We ran transition-state theory on r2SCAN+rVV10 on the reaction PH2C(CH3)3(g) → PHC(CH3)3* + H* (dissociative adsorption) at neighbouring atoms of two dimers in one row (bare Si and bare Si) on clean silicon (001) surface with a 2×1 reconstruction (in-plane supercell area 2.36 nm²) (remark: this method missed its lab check on barriers; the path was followed in a higher electronic state) and found that its log10[k(400 °C)/s⁻¹], starting from the adsorbed state is 9.7, its log10[k(600 °C)/s⁻¹], starting from the adsorbed state is 10.4, its log10[k(800 °C)/s⁻¹], starting from the adsorbed state is 10.9 and its log10[k(1000 °C)/s⁻¹], starting from the adsorbed state is 11.3.

We ran transition-state theory on RPBE//r2SCAN+rVV10 on the etch step (*O)3Si(NH2) + HF(g) + H2O(g) → (*O)3SiF + H2O(g) + NH3(g) (HF replacing NH2, with H2O as the proton's relay) on α-cristobalite SiO2(101) with 4.9 single silanols per nm² (1.63 nm² cell) (remark: r2SCAN+rVV10 missed its lab check on barriers; the products lie above the transition state) and found that its log base 10 of the per-second reaction rate constant of the adsorbed species at 25 °C is -3.1, its log base 10 of the per-second reaction rate constant of the adsorbed species at 250 °C is 3.0 and its log base 10 of the per-second reaction rate constant of the adsorbed species at 600 °C is 6.2.

We ran transition-state theory on HSE06-D3(BJ)//r2SCAN+rVV10 on the etch step (*Ge)(*GeH)(*Si)Si(OH) + HF(g) + H2O(g) → (*GeH)(*Si)SiF(OH) + *GeH + H2O(g) (HF breaking the Si-Ge back bond, with H2O as the proton's relay) on Si0.5Ge0.5(100), with OH on each dimer's Si and H on its Ge, on alternate sides of the row (at the Si that starts bonded to O at 1.66, Si at 2.36, Ge at 2.39 and Ge at 2.47 Å, whose 2.39 Å bond breaks, 1.22 nm² cell) (remark: r2SCAN+rVV10 missed its lab check on barriers; one random arrangement of the alloy) and found that its log base 10 of the per-second reaction rate constant of the adsorbed species at 25 °C is -21.1, its log base 10 of the per-second reaction rate constant of the adsorbed species at 250 °C is -6.6 and its log base 10 of the per-second reaction rate constant of the adsorbed species at 600 °C is 1.1.